the aqueous equilibrium [Au(C5H7O2)(H2O)] ⇌ [Au(C5H7O2)(OH)]⁻ + H⁺ (ligand, in any protonation state: acetylacetonate) was studied in LC-ωPBE-D3(BJ)/SMD//B3LYP-D4 with no outer waters and a literature proton hydration energy (remark: the same calculation in ωB97M-V/SMD missed its lab check; the method's mean absolute error on like measurements is 4.1 log units), where its pKa at 25 °C equals 9.2.
the aqueous equilibrium [Co(C2H8N2)(H2O)4]³⁺ ⇌ [Co(C2H8N2)(OH)(H2O)3]²⁺ + H⁺ (ligand, in any protonation state: ethylenediamine) was studied in r2SCAN-D4/SMD//B3LYP-D4 with 12 explicit outer waters (remark: the same calculation in ωB97M-V/SMD missed its lab check; the method's mean absolute error on like measurements is 2.6 log units), where its pKa at 25 °C equals 2.5.